Computed values

[r²SCAN+rVV10 on rev-vdW-DF2 geometries] (111) face of bare copper, ordered monolayer of the amine C10H6F17N (R-NH2 → RNH2*, R = 1H,1H,2H,2H-perfluorodecyl) (remark: this kind of calculation missed its lab check): grafting density σ with minimum energy per molecule (σ = 2.6, 3.04 or 3.64) = 3.04 molecules/nm²
[r²SCAN] Sn at the (11-21)[1-100] symmetric tilt boundary in hexagonal close-packed Ru, on Ru sites, solute coverage 4.77 atoms/nm² (remark: the solute changed the boundary's structure): minimum Sn–Ru separation = 2.55 Å, Bader charge of the Sn solute = 0.65 e, expansion normal to the boundary relative to the clean boundary = 0.15 Å
[r²SCAN+rVV10] 3-atom Ni cluster on the bare ZrN(100) surface, putative global minimum, unreacted with the surface (remark: this method missed its lab check; the program warned about an electronic state): single-atom removal energy, referenced to an isolated adatom on the surface = 0.51 eV
[ωB97X-D3(BJ)] gaseous InOBr⁻, doublet, anion of: bromooxoindium: q_Hirshfeld(In) = 0.10 e, q_Hirshfeld(O) = -0.61 e, q_Hirshfeld(Br) = -0.49 e, spin population (Hirshfeld) of the indium atom = 0.37, spin population (Hirshfeld) of the oxygen atom = 0.54, spin population (Hirshfeld) of the bromine atom = 0.09
[HSE06 on r²SCAN+rVV10 geometries] AlN (wurtzite), B content 8.33% of all cation sites, adjacent basal planes filled in turn by B, Al44B4N48 cell relaxed to zero stress, P reversal in 48 f.u., lowest-energy path obtained with no constraints imposed (remark: not checked against measurements): barrier height for polarization switching = 84.0 meV per formula unit
[ωB97X-D3(BJ)] gaseous GeF2Br⁺, singlet, cation of: bromodifluorogermyl radical: r(Ge-F) (center to ligand) = 1.665 Å, Ge–Br distance = 2.158 Å, Br–Ge–F angle = 124 deg, F–Ge–F angle = 112 deg
[r²SCAN+rVV10//rev-vdW-DF2] H transfer from adsorbed CH3CH2OH to adsorbed acac, giving Hacac* + CH3CH2O*, on Mo(110), Hacac: acetylacetone (enol), acac: acetylacetonate (remark: not checked against measurements): energy change of the surface reaction, each species adsorbed on its own = -0.43 eV
[RPBE//r²SCAN+rVV10] crystalline TiO2 (space group I41/amd), etch reaction TiO2(s) + 4 HCOOH(g) → Ti(HCOO)4(g) + 2 H2O(g) (remark: only r2SCAN+rVV10 has a lab check's verdict): overall reaction energy per removed atom = 0.79 eV
[rev-vdW-DF2] single Sb adatom on α-cristobalite SiO2(101) with 4.9 F per nm², no reaction with the surface (remark: the same calculation in r2SCAN+rVV10 missed its lab check): Eb = E_slab + E_atom − E_slab+atom = 0.16 eV
[scalar-relativistic r²SCAN] neutral Nb atom interacting with a neutral Cd atom in vacuum, lowest state identified, negative values mean the cadmium end is negative: μ(R = 0.3 Å) = -1.14 D, μ(R = 0.35 Å) = -2.73 D, μ(R = 0.4 Å) = -2.13 D, μ(R = 0.45 Å) = -1.14 D, μ(R = 0.5 Å) = -3.24 D, μ(R = 0.6 Å) = -4.63 D
[r²SCAN+rVV10] a free-standing (011) film of 8 cation layers cut from polar orthorhombic (Pca21) HfO2, polar axis c, with 2 H2O taken up on each face and 1 × (H⁺ taken off on the positive face and H⁺ added on the negative face) per 37 Å² cell (remark: not checked against measurements): polar displacement ratio u_mid/u_bulk (mid-film component along u_bulk) = 105 %, absolute in-plane polar displacement of the cations with respect to the anions at mid-film = 0.205 Å, mid-film polar displacement δz (cations relative to anions, z toward the positive face) = 0.222 Å
[r²SCAN with HSE06 band edges] w-AlN, Ti interstitial, at the chemical-potential limit giving the lowest formation energy, Δμ(Ti) = -0.99 eV (elemental reference) (remark: a lower state may be missing; an unsure finite-size correction; not checked against measurements): defect formation energy of the +4 charge state for EF at the valence band edge = -2.23 eV, defect formation energy of the +3 charge state for EF at the valence band edge = -1.19 eV
[LAK ΔSCF on r²SCAN geometries] amorphous InGaZnO_x (In/Ga/Zn molar ratio 2/1/1), nearest metal to an H on metal at an O vacancy holding one H (charge -1; with two electrons trapped on metals) (remark: not checked against measurements; a learned potential made the glass; most sites may ionize in a larger cell; some sites include a lasting rearrangement of the glass; most sites are probably less stable than at charge +1): 1-standard-deviation spread of the In 3d XPS chemical shift over the 4 sites at which that atom is indium = 0.21 eV, 1-standard-deviation spread of the Zn 2p XPS chemical shift over the 6 sites at which that atom is zinc = 0.17 eV
[r²SCAN] monoclinic (P21/c) Hf0.5Zr0.5O2 with Ga on 3.12% of the cation sites and Ta on 3.12% of the cation sites, stress-free, one quasi-random Hf15Zr15GaTaO64 cell (remark: not checked against measurements): average ion-clamped dielectric constant ε∞ = 4.72
[rev-vdW-DF2] O_Si in MoSi2(112) (tetragonal phase, Si termination, depth 2.5 Å) (remark: metastable, as a structure with a displaced host atom lies over 1 eV lower): height of the oxygen atom over the uppermost atoms of the pristine surface = -2.83 Å, O displacement from the ideal lattice site = 0.46 Å, r(O–nearest Mo) = 2.15 Å, r(O–nearest Si) = 2.25 Å, partial charge on O from Bader analysis = -1.05 e, largest host-lattice atomic displacement u_max = 0.34 Å
[r²SCAN+rVV10] P42/nmc tetragonal ZrO2, Er on 18.8% of cation sites, compensating O vacancies on 4.69% of O sites, zero stress, one Zr26Er6O61 special quasirandom structure (SQS) (remark: nearer to cubic than to tetragonal): average Z*_Born(Er) = 3.96 e, average Z*_Born(Zr) = 5.36 e, average Z*_Born(O) = -2.67 e
[PBEsol + Landauer transport] extrinsic stacking fault on (1 1 1) with displacement vector 1/6[1 1 -2] on each of two planes in fcc Au (remark: the same calculation in r2SCAN missed its lab check): RA product = 0.0471 fΩ m², average probability of electron reflection = 3.80 %, Landauer–Büttiker conductance per unit area = 0.8076 ×10¹⁵ S/m²
[rev-vdW-DF2] single Hf atom on suspended single-layer 1H-TaS2 with one V_S in the top face, adsorbed from above: net atomic charge of Hf from Bader analysis = 1.10 e, Hirshfeld spin moment of Hf = 0.00 μB, total spin magnetic moment = 0 μB, shortest Hf–S interatomic distance = 2.41 Å, shortest Hf–Ta interatomic distance = 2.81 Å
[r²SCAN+rVV10//rev-vdW-DF2] reaction CH* → C* + H* on Si-terminated IrSi(011) (axes b < a < c) (remark: not checked against measurements): energy change of the surface reaction, each species adsorbed on its own = 0.50 eV
[rev-vdW-DF2] dimerized Si(100)-(2×1) slab with one Si–OH and one Si–H bond per dimer (all Si–OH on the same side of the row), band of the Si-H stretch of SiH bonded to three Si (4 modes per cell), supercell cross-section 1.2 nm² (remark: not checked against measurements): surface-normal component of the infrared intensity per cell = 73 km/mol
[HSE] HfPtGa (space group P-62c), r2SCAN structure: average Fermi velocity = 3.04 ×10⁵ m/s
[r²SCAN with semicore states] amorphous InGaZnO4 of low density (4.75 g/cm³), Zn atom (bonded to 4 O at 1.93 to 2.05 Å), defect-free, quenched sample 1 (remark: such values missed their lab check; a learned potential made the glass): zinc-67 quadrupolar coupling C_Q = -16.2 MHz
[PBE0-D3(BJ)/SMD//B3LYP-D4] aqueous cleavage of the Si-O bond of Si(CH3)3-OSiH3 (a cluster model of a low-k organosilicate) by acetic acid, 3 additional explicit water molecules, 1 M etchant, associative mechanism (remark: this method missed its lab check; in ωB97M-V/SMD it lies below a neighboring minimum, so is no barrier from that side): ΔG(TS2, Si–O cleavage + H transfer) vs. separated reactants at 25 °C = 109.6 kJ mol⁻¹
[dielectric-dependent range-separated hybrid r²SCAN] Al-for-Ga substitution in a freestanding monolayer of GaTe: q at EF = E_VBM + Eg/2 = 0.00 e, only stable charge state = 0.00 e